DFT results

With LAK on r2SCAN geometries, we obtain for an O atom (bonded to 4 In; 3.95 Å from the defect) at an O vacancy (charge 0; the missing O was bonded to 3 In; nearest metals In at 1.7 Å, In at 1.8 Å, In at 2.1 Å, In at 3.5 Å and In at 3.8 Å) in amorphous In-Zn mixed oxide with a molar In-to-Zn ratio of 5:1 (remark: such values missed their lab check; a learned potential made the glass; it may ionize in a larger cell) a quadrupole coupling C_Q of ¹⁷O of 1.56 MHz.
Calculations on the etch step (*Si)2(*SiH)SiI + I2(g) → (*Si)(*SiH)SiI2 + *SiI (I2 breaking the Si-Si back bond) on (100) silicon with a 2×1 dimer reconstruction and every dimer atom singly H-terminated (1.18 nm² slab model) with HSE06-D3(BJ)//r2SCAN+rVV10 (remark: not checked against measurements) yield an adsorption energy before reaction (negative if bound) of -0.59 eV and a reaction energy (from the separated reactants to the product) of 0.25 eV.